First-principles data

With r2SCAN, we obtain for Zr2Ni2Si3 (space group Cmcm) an average volume of zirconium atoms by Bader partitioning of 13.6 Å3, an average volume of nickel atoms by Bader partitioning of 13.0 Å3 and an average volume of silicon atoms by Bader partitioning of 16.4 Å3.
Calculations on Co5PtAl6 (space group Cmmm) with r2SCAN yield an average volume of cobalt atoms by Bader partitioning of 17.5 Å3, an average volume of platinum atoms by Bader partitioning of 25.2 Å3 and an average volume of aluminum atoms by Bader partitioning of 5.2 Å3.
With r2SCAN, we obtain for SrCdTi2O6 (space group C2/c) an average volume of strontium atoms by Bader partitioning of 17.4 Å3, an average volume of cadmium atoms by Bader partitioning of 18.3 Å3, an average volume of titanium atoms by Bader partitioning of 7.9 Å3 and an average volume of oxygen atoms by Bader partitioning of 16.8 Å3.
With r2SCAN, we obtain for AgCrSnSe3 (space group Cmcm) an average volume of silver atoms by Bader partitioning of 23.1 Å3, an average volume of chromium atoms by Bader partitioning of 11.1 Å3, an average volume of tin atoms by Bader partitioning of 22.6 Å3 and an average volume of selenium atoms by Bader partitioning of 28.4 Å3.
With r2SCAN+rVV10, we obtain for C16H28N2NiO8 (space group P-1) an average volume of nitrogen atoms by Bader partitioning of 8.5 Å3, an average volume of hydrogen atoms by Bader partitioning of 5.8 Å3, an average volume of nickel atoms by Bader partitioning of 9.7 Å3, an average volume of carbon atoms by Bader partitioning of 7.0 Å3 and an average volume of oxygen atoms by Bader partitioning of 14.4 Å3.
Calculations on WSb2S (space group C2/m) with r2SCAN yield an average volume of tungsten atoms by Bader partitioning of 14.8 Å3, an average volume of antimony atoms by Bader partitioning of 29.7 Å3 and an average volume of sulfur atoms by Bader partitioning of 23.0 Å3.
Calculations on Tl2YUSe4 (space group P2/m) with r2SCAN+rVV10 yield an average volume of thallium atoms by Bader partitioning of 30.9 Å3, an average volume of yttrium atoms by Bader partitioning of 15.5 Å3, an average volume of uranium atoms by Bader partitioning of 22.3 Å3 and an average volume of selenium atoms by Bader partitioning of 33.7 Å3.
With r2SCAN, we obtain for K8Cr4UO18(NO3)2 (space group P-1) an average volume of potassium atoms by Bader partitioning of 19.4 Å3, an average volume of chromium atoms by Bader partitioning of 7.2 Å3, an average volume of uranium atoms by Bader partitioning of 14.9 Å3, an average volume of nitrogen atoms by Bader partitioning of 5.6 Å3 and an average volume of oxygen atoms by Bader partitioning of 16.9 Å3.
Calculations on CoGeON (space group P4/mmm) with r2SCAN yield an average volume of cobalt atoms by Bader partitioning of 9.0 Å3, an average volume of germanium atoms by Bader partitioning of 9.1 Å3, an average volume of oxygen atoms by Bader partitioning of 10.2 Å3 and an average volume of nitrogen atoms by Bader partitioning of 10.9 Å3.
With r2SCAN, we obtain for YCo4As2 (space group P42/mnm) an average volume of yttrium atoms by Bader partitioning of 14.1 Å3, an average volume of cobalt atoms by Bader partitioning of 12.0 Å3 and an average volume of arsenic atoms by Bader partitioning of 18.5 Å3.
Calculations on Sc8Co2Ag (space group Imm2) with r2SCAN yield an average volume of scandium atoms by Bader partitioning of 14.1 Å3, an average volume of cobalt atoms by Bader partitioning of 36.1 Å3 and an average volume of silver atoms by Bader partitioning of 37.6 Å3.
With r2SCAN, we obtain for Ti2MnCo (space group P4/mmm) an average volume of titanium atoms by Bader partitioning of 9.7 Å3, an average volume of manganese atoms by Bader partitioning of 15.8 Å3 and an average volume of cobalt atoms by Bader partitioning of 16.7 Å3.
With r2SCAN, we obtain for SrYIrO6 (space group P-31c) an average volume of strontium atoms by Bader partitioning of 17.7 Å3, an average volume of yttrium atoms by Bader partitioning of 12.8 Å3, an average volume of iridium atoms by Bader partitioning of 10.1 Å3 and an average volume of oxygen atoms by Bader partitioning of 15.8 Å3.
With r2SCAN+rVV10, we obtain for C2H10F7N2Ta (space group C2/c) an average volume of nitrogen atoms by Bader partitioning of 12.5 Å3, an average volume of hydrogen atoms by Bader partitioning of 3.9 Å3, an average volume of tantalum atoms by Bader partitioning of 8.4 Å3, an average volume of carbon atoms by Bader partitioning of 7.7 Å3 and an average volume of fluorine atoms by Bader partitioning of 15.7 Å3.
Calculations on Y4AsTe2Se (space group P2/m) with r2SCAN+rVV10 yield an average volume of yttrium atoms by Bader partitioning of 16.5 Å3, an average volume of arsenic atoms by Bader partitioning of 33.7 Å3, an average volume of tellurium atoms by Bader partitioning of 40.0 Å3 and an average volume of selenium atoms by Bader partitioning of 32.1 Å3.
With r2SCAN+rVV10, we obtain for CaLa2AlN (space group P4/mmm) an average volume of calcium atoms by Bader partitioning of 14.9 Å3, an average volume of lanthanum atoms by Bader partitioning of 25.2 Å3, an average volume of aluminum atoms by Bader partitioning of 44.7 Å3 and an average volume of nitrogen atoms by Bader partitioning of 16.4 Å3.